Calculated properties

orthorhombic terbium phosphate (TbPO₄) (Cmcm) | r²SCAN | volumetric mass density: 5.76 g/cm3 | E_hull (compound itself excluded from the hull): 21 meV atom⁻¹
orthorhombic GaNS₂Cl₆ (Imm2) | r²SCAN+D4 | volumetric mass density: 1.95 g/cm3 | E_hull (compound itself excluded from the hull): 83 meV atom⁻¹
monoclinic Lu₂CN₂Br₄ (C2/m) | r²SCAN+D4 | volumetric mass density: 5.13 g/cm3 | E_hull (compound itself excluded from the hull): 59 meV atom⁻¹
SrCO3 (R3m) | r²SCAN | volumetric mass density: 3.83 g/cm3 | E_hull (compound itself excluded from the hull): 36 meV atom⁻¹ | atomization energy per atom: 6.01 eV atom⁻¹; vs experiment: SrCO3 (strontianite, Pnma): density 3.72 g/cm³